Simulation summary

## bare zinc-blende ZnS(110), Si atom (bonded to 3 C and Cl) of intact adsorbed SiMe3Cl, coverage 0.82 per nm²
r2SCAN+rVV10 results
Si-C bond length (min): 1.85 Å
Si-C bond length (max): 1.86 Å
bond length d(Si-Cl): 2.13 Å
height relative to the topmost heavy atom of the surface before adsorption: 3.0 Å